Computed values

TbAuSn (P63mc, no. 186) by r2SCAN → permittivity at 633 nm (ε1) 19, permittivity at 633 nm (ε2) 31